With PBEsol, we obtain for AgIn₂ (Fm3̄m) (at the lattice parameters of CuIn₂) (remark: without LO-TO splitting) an ω_max(Γ) of 179 1/cm.
With r2SCAN, we obtain for PbRuTeO6 (P312) (+2% biaxial strain in the (0001) plane, other dimensions held) (remark: without LO-TO splitting) an ω_max(Γ) of 638 1/cm.
Calculations on CuSiSbS (R3m) with r2SCAN (remark: without LO-TO splitting) yield an ω_max(Γ) of 541 1/cm.
With PBEsol, we obtain for Cd₅ZnS₅Se (P3m1) an elastic stiffness constant C13 of 44.37 GPa, an elastic stiffness constant C33 of 101.8 GPa, an elastic stiffness constant C44 of 15.80 GPa, a VRH Poisson's ratio of 0.363, a polycrystalline longitudinal sound velocity of 4.182 km/s and a polycrystalline transverse sound velocity of 1.938 km/s.
Calculations on Ag9Pt (P4/mmm) with PBEsol yield a B_0 of 131 GPa.
Calculations on H₃SBr (R3m) (+3% [11̄00] uniaxial strain) with optB88-vdW yield a wavenumber of the lowest-lying optical phonon at the Brillouin zone centre (negative if imaginary) of 115.4 1/cm.
Calculations on HgCd₂ZnTe₄ (I4̄) with MS-B86bl yield an enthalpy of formation of -0.38 eV atom⁻¹.
Calculations on Cu₂CaSiSe₄ (I4̄2m) with PBEsol+U+SOC yield a conduction-band effective mass of 0.17 m_0.
With r2SCAN, we obtain for CN (Pnnm) (+0.8% biaxial strain in the (010) plane) an atomic volume of 6.2 Å³/atom.
Calculations on Ga₄NAs₃ (Amm2) with PBEsol yield an atomic volume of 19.5 Å³/atom.
Calculations on PdAl (P2₁3) with HSE12s+SOC (remark: without LO-TO splitting) yield an ω_max(Γ) of 336 1/cm.
With PBEsol, we obtain for GaScAl₂N₄ (Cm) a theoretical band gap of 1.91 eV.